Computed values

Compound; Space group; Case; Theory; Remark; Ionization potential (IP) [eV]
ordered WSe1.5S0.5; Cm; two-dimensional (2D) nanosheet, 2 layers; PBE+D3(BJ); doubtful; 5.3
I2Mg; -; Mg-site Zn (Zn(Mg)) in a sheet, 1 in 12; r²SCAN; -; 6.8
CdI2-type Br2Mg; -; two-dimensional (2D) nanosheet, 4 layers; HSE; -; 8.1
chalcopyrite As2SnZn; I-42d; (110) surface, 6.2 Å film; HSE; -; 5.3